First-principles data

formula & symmetry & system & method & remark & result & experiment \\
\hline
Co$_{5}$Pd & P4/mmm, no. 123 & +3% (110) biaxial strain, out-of-plane dimension fixed & PBEsol & - & DOS near E$_{F}$ (about ±0.2 eV) 1.196 states/eV per atom; spin polarisation in the vicinity of the Fermi level -74.46 %; largest local magnetic moment (spin contribution) 1.769 μ_B; average in-plane stress (tensile positive) 12.56 GPa & - \\
UPS & I4/mmm, no. 139 & - & r2SCAN & - & DOS near E$_{F}$ (about ±0.2 eV) 0.929 states/eV per atom; spin polarisation in the vicinity of the Fermi level 71.61 %; largest local magnetic moment (spin contribution) 2.081 μ_B & UPS (ZrSiS type, P4/nmm): ordered moment = 1.6 μB (for U) \\
Hf$_{4}$Ti$_{2}$SiGe$_{3}$ & Amm2, no. 38 & - & BLYP & - & DOS near E$_{F}$ (about ±0.2 eV) 0.920 states/eV per atom & - \\
layered perovskite Sr$_{2}$MoO$_{4}$ & - & - & LDA & - & DOS near E$_{F}$ (about ±0.2 eV) 0.364 states/eV per atom & - \\
YB6 & Pm-3m & - & r2SCAN & - & DOS near E$_{F}$ (about ±0.2 eV) 0.118 states/eV per atom & - \\
RhCu4Al5 & C2/m & +4.5% biaxial strain in the (010) plane, other dimensions held & PBEsol & - & DOS near E$_{F}$ (about ±0.2 eV) 0.306 states/eV per atom; strain energy E$_{s}$ 49.75 meV per atom; average in-plane stress (tensile positive) 11.30 GPa & - \\
GdGa$_{2}$ & P6/mmm, no. 191 & under uniaxial strain of +1% in the [1$\bar{1}$00] direction & PBEsol & - & DOS near E$_{F}$ (about ±0.2 eV) 0.495 states/eV per atom; average band velocity magnitude at E$_{F}$ 5.058 10⁵ m/s; spin polarisation in the vicinity of the Fermi level -20.51 %; largest local magnetic moment (spin contribution) 6.845 μ_B; strain energy E$_{s}$ 0.993 meV per atom; uniaxial stress (+ tensile, − compressive) 1.529 GPa & - \\
W$_{2}$TiS$_{6}$ & P$\bar{6}$m2, no. 187 & - & optB88-vdW & - & DOS near E$_{F}$ (about ±0.2 eV) 0.186 states/eV per atom & - \\
LaCoGa6 & P4/mmm & - & HSE03 & - & DOS near E$_{F}$ (about ±0.2 eV) 0.317 states/eV per atom & - \\
Sc$_{2}$Cu$_{6}$Ge & C2/m, no. 12 & under 3 GPa pressure & r2SCAN & - & DOS near E$_{F}$ (about ±0.2 eV) 0.480 states/eV per atom & - \\
Zr$_{2}$Pt$_{3}$Pd$_{3}$ & Pmmm, no. 47 & - & LDA (VWN) & - & DOS near E$_{F}$ (about ±0.2 eV) 0.192 states/eV per atom & - \\
TaRhNiZn & I-4m2 & on the lattice of TaRhPtZn & BLYP & doubtful: the average over energy may be far from the value at the Fermi level itself, and can even change the other way & DOS near E$_{F}$ (about ±0.2 eV) 0.719 states/eV per atom; average band velocity magnitude at E$_{F}$ 1.560 10⁵ m/s & - \\
Rh$_{2}$CoPb & I4/mmm, no. 139 & [001], [100] shear strain component = +4.5% & r2SCAN & - & DOS near E$_{F}$ (about ±0.2 eV) 0.372 states/eV per atom; average band velocity magnitude at E$_{F}$ 5.821 10⁵ m/s; spin polarisation in the vicinity of the Fermi level -12.04 %; largest local magnetic moment (spin contribution) 2.111 μ_B; strain energy E$_{s}$ 7.817 meV per atom; shear stress 3.622 GPa & - \\
HfZrAl & P63/mmc & - & HSE06 & - & DOS near E$_{F}$ (about ±0.2 eV) 0.735 states/eV per atom; G$_{Hill}$ 63.35 GPa; polycrystalline Young's modulus (Hill) 160.1 GPa; C11 199.6 GPa; C12 101.7 GPa; C13 53.83 GPa & - \\
LuNbCo$_{4}$ & F$\bar{4}$3m, no. 216 & - & r2SCAN+rVV10 & - & DOS near E$_{F}$ (about ±0.2 eV) 1.241 states/eV per atom & - \\
Au$_{5}$Al & P4/mmm, no. 123 & - & optB88-vdW & - & DOS near E$_{F}$ (about ±0.2 eV) 0.301 states/eV per atom & - \\
TiTa2SiC4 & R3m & - & PBEsol & - & DOS near E$_{F}$ (about ±0.2 eV) 0.228 states/eV per atom & - \\
PbS2 & P4/nmm & - & WC & - & DOS near E$_{F}$ (about ±0.2 eV) 0.616 states/eV per atom & - \\
SrTiH4 & R-3m & at 2 GPa & r2SCAN+SOC & - & DOS near E$_{F}$ (about ±0.2 eV) 0.322 states/eV per atom & - \\
ScZr2In3 & Cmmm & - & PBEsol & - & DOS near E$_{F}$ (about ±0.2 eV) 0.781 states/eV per atom & - \\
Sc$_{5}$PdSn$_{4}$ & P4/mmm, no. 123 & - & v2-sregTM & - & DOS near E$_{F}$ (about ±0.2 eV) 0.919 states/eV per atom & - \\
Zr$_{2}$Ti$_{2}$Si$_{3}$ & C2/m, no. 12 & - & PBEsol & - & DOS near E$_{F}$ (about ±0.2 eV) 0.662 states/eV per atom & - \\
Heusler Co2MnGa & Fm-3m & -2.4% uniaxial strain along [110] & r2SCAN & - & DOS near E$_{F}$ (about ±0.2 eV) 0.567 states/eV per atom; average band velocity magnitude at E$_{F}$ 2.278 10⁵ m/s; spin polarisation in the vicinity of the Fermi level 32.22 %; largest local magnetic moment (spin contribution) 2.825 μ_B & unstrained Co2MnGa (L21, Fm-3m): ordered moment = 3 μB (for Mn) \\
TaRh$_{2}$Al$_{5}$ & I4/mmm, no. 139 & - & r2SCAN & - & DOS near E$_{F}$ (about ±0.2 eV) 0.159 states/eV per atom; G$_{Hill}$ 102.2 GPa; polycrystalline Young's modulus (Hill) 253.7 GPa; C11 288.1 GPa; C12 97.49 GPa; C13 111.4 GPa & - \\